First-principles data

According to DFT-HSE06, Na$_{2}$AgCu$_{3}$Cl$_{6}$ [P31m, no. 157] (remark: doubtful: it includes the strain energy of another functional's geometry) has an AgCuCl$_{2}$–NaCuCl$_{2}$ mixing energy (P3m1 endmembers as reference) of -4.989 meV/atom.